First-principles data

Task: estimate the DFT-r2SCAN result for hexagonal Hf9Zr in P-6m2, no. 187.
Answer: magnetic moment per atom 0.00 μB per atom

Task: estimate the DFT-r2SCAN result for rhombohedral LuCuO2 in R-3m, no. 166.
Answer: magnetic moment per atom 0.00 μB per atom

Task: estimate the DFT-HSE06 result for Li2Cu2TiS4 in I-42m.
Answer: magnetic moment per atom 0.00 μB per atom

Task: estimate the DFT-r2SCAN result for A15 Mo3Re.
Answer: magnetic moment per atom 0.00 μB per atom